Calculations on the Ti–Ba pair (neutral atoms, isolated) (lowest-energy state found, zero impact parameter, as a function of c.m. collision energy) with scalar-relativistic ωB97M-V (remark: not checked against measurements) yield a distance of closest approach (at 1 eV) of 2.287 Å, a distance of closest approach (at 3 eV) of 2.014 Å, a distance of closest approach (at 10 eV) of 1.728 Å, a distance of closest approach (at 30 eV) of 1.447 Å, a distance of closest approach (at 100 eV) of 1.138 Å and a distance of closest approach (at 300 eV) of 0.871 Å. With scalar-relativistic LDA, we obtain for an isolated pair of neutral Ga and Hg atoms (lowest electronic state found, head-on collision, by centre-of-mass energy) (remark: not checked against measurements) a distance of closest approach (at 1000 eV) of 0.676 Å and a distance of closest approach (at 3000 eV) of 0.4989 Å.